First-principles data

When copper iron sulfide (Cu₃FeS₄) (I-42m) is calculated with r²SCAN, the formation energy from the elements is -0.41 eV atom⁻¹. When zinc manganese aluminum selenide (ZnMnAl₄Se₈) (P-4) is calculated with HSE, the high-frequency dielectric constant ε_∞ is 5.49, the optical refractive index is 2.34, the birefringence is 0.006, the normal-incidence reflectivity from ε_∞ is 0.162 and the electronic part of the polarisability (α_el) is 48.5 Å³ per formula unit. We ran r²SCAN on ZnIr2S4 (Fd-3m) (at 600 K) and found that its phonon frequency below which 50% of the heat is carried for a grain size of 100 nm is 73 cm-1 and its phonon frequency below which 90% of the heat is carried for a grain size of 100 nm is 141 cm-1. We ran r²SCAN on Bi3TaO7 (C2221) and found that its maximum electronic contribution to the Pockels coefficient is 0.13 pm/V. When mobile holes (h⁺) in calcium pyrotantalate (C2/m) is calculated with HSE06 + spin-orbit coupling, the thermopower S with 1e+18 carriers/cm³ at 300 K is 640 uV/K, the thermopower S with 1e+19 carriers/cm³ at 300 K is 444 uV/K, the thermopower S with 1e+20 carriers/cm³ at 300 K is 260 uV/K and the thermopower S with 1e+21 carriers/cm³ at 300 K is 137 uV/K. We ran r²SCAN+rVV10 and r²SCAN on Cd₄SeS₃ (Pmn2₁) (remark: signs depend on the cell's orientation) and found that its piezoelectric charge constant (d15) is 14.9 pC/N, its piezoelectric charge constant (d24) is 15.1 pC/N, its piezoelectric charge constant (d31) is 5.3 pC/N, its piezoelectric charge constant (d32) is 5.4 pC/N and its piezoelectric charge constant (d33) is -10.3 pC/N. We ran r²SCAN+U and HSE06 on Sr₂FeO₃Cl (P4/nmm) and found that its high-frequency dielectric constant ε_∞ is 3.86, its ionic part of the relative permittivity is 11.1, its optical refractive index is 1.97, its birefringence is 0.090, its normal-incidence reflectivity from ε_∞ is 0.106 and its electronic part of the polarisability (α_el) is 12.9 Å³ per formula unit. We ran r²SCAN on magnesium iridium oxide (Mg₃IrO₆) (R-3) and found that its one-dimensional r.m.s. amplitude of vibration of magnesium atoms at 298 K is 0.076 Å, its one-dimensional r.m.s. amplitude of vibration of iridium atoms at 298 K is 0.055 Å and its one-dimensional r.m.s. amplitude of vibration of oxygen atoms at 298 K is 0.077 Å.